r²SCAN+U run on monoclinic lithium iron orthosilicate (space group P2₁/c) finished: Pugh's ratio B/G = 2.07, P-wave velocity VP = 6.99 km s⁻¹, vt = 3.78 km s⁻¹, average elastic wave velocity vm = 4.22 km s⁻¹, Debye temperature (ΘD) = 575 K, minimum lattice thermal conductivity κ_min = 1.7 W/mK